Calculated properties

r2SCAN+D3(BJ) gives an atomically thin sheet of Se2 Te6 Ti1 Zr3 (space group P2/m, No. 10) (2 layers) an average nearest-neighbor distance of 2.762 Å, a thickness excluding van der Waals radii of 10.40 Å and an average interlayer spacing of 6.665 Å. DFT (PBEsol) gives a (100)-oriented slab of Ga1 Ir2 Ta1 (about 8 Å thick ({110} on the underlying tetragonal axes), with Si for the outermost Ga) an average nearest-neighbor distance of 2.664 Å, a thickness excluding van der Waals radii of 6.088 Å and a nearest-neighbour separation between a substitutional atom and the host film of 2.716 Å. hybrid DFT (HSE06) gives Fe1 Li1 O6 Sn2(001) surface (space group C2/c, No. 15) (5.5 Å film) (remark: not the ground state) an average nearest-neighbor distance of 1.928 Å, a distance between the top and bottom atomic planes of the slab of 4.498 Å and a separation of the closest pair of atoms of 1.866 Å. DFT (PBEsol) gives a (100)-oriented slab of ordered In0.25Ga0.75 (about 8 Å thick ({110} on the underlying tetragonal axes), with Pd for the outermost Ga) an average nearest-neighbor distance of 2.670 Å, a thickness excluding van der Waals radii of 7.534 Å and a nearest-neighbour separation between a substitutional atom and the host film of 2.546 Å. DFT (r2SCAN) gives C2 Ge1 Nb4 Sb1(11-20) surface (space group P-6m2, No. 187) (6.5 Å film) an average nearest-neighbor distance of 2.276 Å, a distance between the top and bottom atomic planes of the slab of 5.801 Å and a separation of the closest pair of atoms of 2.082 Å. DFT (r2SCAN) gives the (110) surface of RhPtPd2Ga2 (space group Pmc21) (3.6 Å film) an average nearest-neighbor distance of 2.486 Å, a distance between the top and bottom atomic planes of the slab of 2.519 Å and a separation of the closest pair of atoms of 2.442 Å. DFT (r2SCAN) predicts that Au1 Pd4 Sc1(100) surface (space group Cmmm, No. 65) (4.0 Å film) has an average nearest-neighbor distance of 2.697 Å, a distance between the top and bottom atomic planes of the slab of 2.304 Å and a separation of the closest pair of atoms of 2.621 Å. DFT (r2SCAN) predicts that the (001) surface of Sc3Au2Ga4 (space group C2/m) (21.9 Å film) has an average nearest-neighbor distance of 2.659 Å, a distance between the top and bottom atomic planes of the slab of 20.32 Å and a separation of the closest pair of atoms of 2.496 Å.